Calculated properties

[DFT-r2SCAN] PtMg11Sr in P-1, neutral antisite Pt on the Mg sublattice (next to 8 Mg and 2 Pt), 26-atom cell: mean outward displacement of first-shell atoms from the defect site = -0.127 Å, largest displacement of a host atom = 0.282 Å
[r²SCAN+SOC] PdRu3Sc4 in P4/mmm, substitutional Ag impurity at the Pd site, 1 in 4: DOS near E_F (about ±0.4 eV) = 0.503 states/eV per atom
[rev-vdW-DF2] GaBPSb in Cm: DOS near E_F (about ±0.4 eV) = 0.072 states/eV per atom
[DFT-PBEsol] Ce5Si3 in I4/mcm, Ga substituting for Si (10-fold site), 1 in 12: DOS near E_F (about ±0.4 eV) = 3.320 states/eV per atom, DOS spin polarization near E_F = 34.96 %, net spin magnetization integrated over the cell = 14.18 μ_B, max. atomic spin moment m_s = 0.566 μ_B
[DFT-HSE06] HgZn4S3Te2 in Cm: shortest interatomic contact = 2.340 Å
[r²SCAN+D3(BJ)-ATM] V6WO12 in R-3, neutral W-on-V antisite, 38-atom cell (remark: doubtful: the average over energy may be far from the value at the Fermi level itself, and can even change the other way): DOS near E_F (about ±0.4 eV) = 0.220 states/eV per atom, DOS spin polarization near E_F = 69.97 %
[DFT-r2SCAN] AlGa5N6 in Pmm2, neutral vacancy on the Ga sublattice (site 2 of 3), 48-atom cell: mean outward displacement of first-shell atoms from the defect site = 0.185 Å, largest displacement of a host atom = 0.208 Å
[DFT-r2SCAN] Hf4S(001) surface in P2/c, 8.6 Å film: electron work function = 3.25 eV
[DFT-PBEsol] Sc2Zr2Se5S in Pm: DOS near E_F (about ±0.4 eV) = 0.304 states/eV per atom, Voigt–Reuss–Hill shear modulus = 36.12 GPa, VRH Young's modulus = 86.10 GPa, max. Γ phonon freq. (computed cell) = 319.9 cm-1, energy relative to the composition-weighted average of ScZrSe3 and ScZrS3 in their P-6c2 forms = 2.221 meV/atom, ν_H = 0.192
[r²SCAN+D3(BJ)] Y2OBr2 in C2/m: mean nearest-neighbour (NN) distance of bromine for a coordination number of 3 = 2.918 Å
[rev-vdW-DF2] Mo2WS4Te2 in Cm, nanosheet, 2 layers: CBM effective mass = 0.85 m_e
[PET-OMat-S (machine-learned potential)] Mg2NbIr in F-43m: polycrystalline P-wave velocity = 5.059 km s⁻¹, polycrystalline transverse sound velocity = 2.616 km s⁻¹, Debye temperature (elastic) = 341.2 K